Calculated properties

rev-vdW-DF2 gives the band of the O-H stretch of OH bonded to Mo (one mode per cell) at the reacting site after the step O-MoCl3(OH)* + H2O → O-MoCl2(OH)2* + HCl (earlier: MoCl5 binds at O-H and loses Cl as HCl, then H2O replaces the grafted group's Cl with OH, releasing HCl) on α-cristobalite SiO2(101) with 4.9 single silanols per nm² (1.6 nm² cell) (remark: not checked against measurements; the product may have lower forms) an infrared intensity (per cell, field normal to the surface) of 1.1 km/mol.
r²SCAN+rVV10 gives the band of the bend of SiH bonded to two Cl and Si (the higher in wavenumber of 2 such; one mode per cell) at the reacting site after the step SiH2Cl2(g) → SiHCl2* + H* (at two bonded surface atoms (bare Si and bare Si)) on Si(110) covered with hydrogen except at the reacting site (lateral cell size 1.3 nm²) (remark: not checked against measurements; the product may have lower forms) an infrared intensity (per cell, field normal to the surface) of 0.0 km/mol.